Simulation summary

crystal  space group  case  method  remark  result
Ba2EuReO6  Fm-3m  (110) surface, 11.9 Å film  DFT-HSE06  not the ground state; doubtful  theoretical energy gap 0.47 eV
YTaN2O  Pmc21  (010) surface, 10.9 Å film  DFT-r2SCAN  -  surface energy γ 1.19 J m⁻²
Sc4PdGa3  Pmm2  neutral gallium vacancy (V_Ga) (site 1 of 3), 32-atom cell, from the pure elements  DFT-r2SCAN  -  E_f 2.12 eV
TaSn2  P6222  (11-20) surface, 6.2 Å film  DFT-r2SCAN  -  surface energy γ 1.19 J m⁻²
Pb4SSe2Te  C2/m  -  PET-MAD-S 1.6 (machine-learned potential)  -  polycrystalline shear modulus in the Voigt-Reuss-Hill approximation 22.33 GPa; VRH-averaged elastic modulus E 57.77 GPa; isotropic Poisson ratio (VRH) 0.294; polycrystalline longitudinal sound velocity 3.114 km s⁻¹; vt (polycrystal) 1.683 km s⁻¹; Debye temperature derived from elastic moduli 179.6 K
CaAu2GaGe  P4/nmm  neutral germanium vacancy (V_Ge), 30-atom cell, from the pure elements  DFT (LDA)  doubtful: it includes the strain energy of another functional's geometry  E_f 1.65 eV
(10-10) Sc3Ru2IrAl3 surface  P-62m  5.9 Å film  rev-vdW-DF2  -  DOS within ~0.2 eV of EF 0.563 states/eV per atom
(111) Ti3Te surface  Pm-3m  14.1 Å film  WC  -  work function φ 3.87 eV
KNa2Ag3P2  R-3m  neutral sodium vacancy (V_Na), 32-atom cell  DFT-r2SCAN  -  average outward displacement of the defect's nearest neighbors -0.053 Å; greatest distance moved by any host atom 0.331 Å
Cd2ZnTe3  P1  vanadium substituting for zinc (site 2 of 2), 1 in 4  DFT-HSE06  doubtful: it includes the strain energy of another functional's geometry  substitution energy E_sub 0.00 eV
AlBN2  R3m  neutral Al vacancy, 64-atom cell, from the pure elements  DFT (LDA)  doubtful: it includes the strain energy of another functional's geometry  E_f 8.64 eV
Ca2ZnGa6  C2/m  -  DFT-HSE06  doubtful: it includes the strain energy of another functional's geometry  formation enthalpy -0.32 eV/atom